Within r2SCAN+rVV10, a bilayer of α-In2Se3-type In2Te3 (fourfold side down) with its upper layer shifted 5/12 of the cell's long diagonal from AbBcA AcCbA stacking (sites lettered from the bottom, anions in capitals, AbBcA BaAcB is at 1/3) (remark: not checked against measurements; rough, as the gap is nearly or fully closed; a layer's own planes slip at some shifts, so it may keep its form only by symmetry) is found to have an energy relative to AbBcA BaAcB stacking of 10.91 meV per unit cell, an interlayer spacing between the facing atomic planes of 3.374 Å and an electrostatic potential step (vacuum above minus below) of -1843.3 mV.